DFT results

* VTaNbC3(110) slab (I4mm, No. 107), 6.5 Å film: DFT-r2SCAN surface energy 1.53 J/m2
* β-Si3N4 (P63/m), Pb substituting for Si, 16.7% Pb: DFT-HSE06 lattice constant a 7.774 Å, lattice constant c 2.993 Å, mean distance from the doped site to its 4 nearest neighbours 2.053 Å, change in volume per atom 9.602 %